Computed values

r²SCAN predicts that the near-interfacial P_Si defect with H incorporated in Si2N2O-on-Si(001) (3.5 Å into the Si from interface 1) (remark: one site in one model; an unsure charge correction; the same calculation in HSE06 missed its lab check) has a defect level (+2/+1) above E_V of silicon of 0.41 eV.